tetragonal FeRh2In3 (space group P4/mmm, No. 123) was studied in PBEsol (remark: not the ground state), where its formation energy equals -0.18 eV per atom. orthorhombic TiTaCo2Al4 (space group Pmm2, No. 25) was studied in PET-OMat-S (machine-learned potential), where its formation energy equals -0.32 eV per atom.